First-principles data

At the r2SCAN with HSE06 band edges level, a Pt3Si contact on 4H-SiC(000-1) (remark: this method failed its lab check) shows an electron barrier of 1.30 eV and a hole barrier of 1.84 eV.

At the r2SCAN with HSE06 band edges level, TiIr on InGaAs2(110) (remark: this method failed its lab check) shows an electron barrier of -0.37 eV and a hole barrier of 0.89 eV.

According to r2SCAN+rVV10 with HSE06 band edges, Be(0001) [P63/mmc] on a LaYO3(110) [Pnma] substrate (remark: this method failed a lab check: a barrier's change between two metals on one substrate) has an electron barrier of 2.04 eV and a hole barrier of 4.31 eV.

According to r2SCAN+rVV10 with HSE06 band edges, Pm-3m Ti3AlC(100) on Pnma YF3(010) (remark: this method failed a lab check: a barrier's change between two metals on one substrate) has an electron barrier of 2.68 eV and a hole barrier of 7.63 eV.